Computed values

P$_8$Te$_9$ [R-3m] was studied in r2SCAN+D3(BJ), where its volume equals 24.1 Å³ per atom.